DFT results

Within DFT-HSE06, Mg9InAl2 (No. 123) (remark: doubtful: it includes the strain energy of another functional's geometry) is found to have an energy of formation of -0.03 eV per atom. Mn3V2O8 (No. 2) was studied in DFT-HSE06, where its energy of formation equals -2.27 eV per atom. ordered Cd0.8Zn0.2S0.6Te0.4 (No. 160) was studied in DFT-r2SCAN, where its energy of formation equals -0.66 eV per atom. LuScAsTe (No. 160) was studied in DFT-r2SCAN, where its energy of formation equals -1.52 eV per atom. HfV2C2N (No. 156) was studied in PET-OMat-S (machine-learned potential), where its energy of formation equals -0.85 eV per atom. Within DFT-PBEsol, Hf3C2N (No. 139) is found to have an energy of formation of -1.40 eV per atom. TiSiO4 (No. 82) was studied in mBEEF, where its energy of formation equals -3.20 eV per atom. Within SevenNet-0 (machine-learned potential), Hf5Co3 (No. 123) is found to have an energy of formation of -0.32 eV per atom.